Calculated properties

When Yb on Cd's site in AgCd2GaS4 [I-42m] is calculated with r2SCAN with HSE06 band edges, the (0/+) thermodynamic transition level above the valence band edge is 1.04 eV and the (0/+) thermodynamic transition level below the conduction band edge is 1.06 eV.